Simulation summary

Calculations on a short-circuited capacitor of tetragonal P4mm BaTiO3(001) with Co-terminated CoAl(001) electrodes (tFE = 17 cation layers, BaO-terminated, CoAl (CsCl type) strained to the FE lattice, sharp interfaces, single domain, layer index starting at the interface at the tail of P) with r²SCAN+rVV10 (remark: not checked against measurements) yield a layer-resolved density of states at EF for cation layer 7 of 3.3e-06 per eV per cation, a layer-resolved density of states at EF for cation layer 8 of 0.00018 per eV per cation, a layer-resolved density of states at EF for cation layer 9 of 8.7e-06 per eV per cation, a layer-resolved density of states at EF for cation layer 10 of 0.0011 per eV per cation, a layer-resolved density of states at EF for cation layer 11 of 5.9e-05 per eV per cation and a layer-resolved density of states at EF for cation layer 12 of 0.0080 per eV per cation.

Calculations on a surface O atom (bonded to 2 Ir, and to B of the adsorbate; 0.3 Å above the adsorbate-free surface's top heavy atom) beside intact adsorbed BF3 on O-covered Ir(111) (0.25 ML, fcc sites, 2×2) (0.98 nm⁻² coverage) with r²SCAN+rVV10 (remark: a bond of the surface opens) yield a distance from O to its nearest bonded Ir neighbour of 2.07 angstrom, a longest O–Ir bond length of 2.08 angstrom and a d(O–B_ads) of 1.50 angstrom.

With HSE06 on r²SCAN geometries, we obtain for an O atom (bonded to 3 In; 3.54 Å from the defect) at an O vacancy holding one H (charge -1; as H on metal; the missing O was bonded to 3 In and 1 Zn; nearest metals Zn at 1.9 Å, In at 2.2 Å, In at 2.6 Å, In at 3.1 Å and Zn at 3.7 Å) in amorphous phase of In-Ga-Zn-O with 1:1:2 cation stoichiometry (remark: such values missed their lab check; a learned potential made the glass; metals trap two of the electrons, and in HSE06 such forms are almost never as stable as charge +1; includes a lasting rearrangement of the glass) a NQCC C_Q for ¹⁷O of 3.99 MHz.

With r²SCAN+rVV10, we obtain for a W atom (in C12H31N4W; bonded to 4 N, and to O of the surface) of reacted W(NtBu)2(NMe2)2 (turned into C12H31N4W (with H from the slab, on O)) on amorphous Al2O3 with 7.2 OH per nm² (coverage 0.45 per nm²) (remark: one small patch, and a learned potential made the glass; the surface is metastable, as it has a lower form; other products may be lower) a distance from W to its nearest bonded N neighbour of 1.76 angstrom, a longest W–N bond length of 2.23 angstrom, a distance from adsorbate W to the bonded surface O atom of 2.15 angstrom and a height relative to the topmost heavy atom of the surface before adsorption of 1.3 angstrom.